Calculated properties

ZrTiAs2TeSe [Imm2] / RPA@r²SCAN / mixing energy relative to ZrTiAs2Te2 and ZrTiAs2Se2 in the Imm2 structure 27.97 meV per atom